Simulation summary

Compound, Space group, Case, Functional, Remark, Surface energy [J/m²]
Zr₄PdCd, P4/mmm, (001) surface, PBEsol, -, 1.37
Cd₃UO₆, P2₁/c, (001) surface, r2SCAN, -, 0.96
Cd₅Se₄S, P3m1, (112̄0) surface, r2SCAN+rVV10, -, 0.45
MgAl₅, P6/mmm, (112̄1) surface, r2SCAN+rVV10, perhaps lowered by a distortion, 0.79
LiRh₂Bi, Fm3̄m, (111) surface, r2SCAN, -, 1.04
NaIn2PSe2, I-4m2, (001) surface, r2SCAN+rVV10, -, 0.47
TaZn₂Ga, P4/mmm, (001) surface, r2SCAN, -, 1.80
Ba3SrSb2O9, P63/m, (0001) surface, r2SCAN, may be polar, 1.58
NiAuIn₂, P3̄m1, "(011̄1) surface, ISPIN = 1", r2SCAN, -, 1.02
Y₃Ir₃Al, Cmcm, (011) surface, r2SCAN, -, 1.45
NaTlBi₄, Cmcm, (131) surface, r2SCAN+rVV10, perhaps lowered by a distortion, 0.37
PbSe₂ (lead diselenide), I4/mcm, (301) surface, PBEsol, -, 0.34
cubic barium stannate, -, (100) surface, r2SCAN, -, 1.21
Tb₂NiRh₂, Cmce, "(010) surface, ISPIN = 1", r2SCAN, -, 1.62
Ca₄Sb₂Te, Fd3̄m, (211) surface, r2SCAN+rVV10, -, 0.72
ErPtSi, Pnma, (101) surface, r2SCAN, -, 1.35